DFT results

| Formula | System | Theory | Remark | EB(Co 2p3/2) (EF = 0, calibrated to one experimental line) [eV] |
|---|---|---|---|---|
| bare Co(0001) | surface Co atom (bonded to 9 Co, and to C of the adsorbate; 0.1 Å above the adsorbate-free surface's top heavy atom; one of 3 alike) beside reacted COS (split into CO (on Co) and S (on Co)), coverage 1.19 per nm² | r2SCAN ΔSCF on r2SCAN+rVV10 geometries | its lab check passed, but had no case like this; its calibration, in a metal, may not carry over; other products may be lower; about the mean of a spin-split line | 778.33 |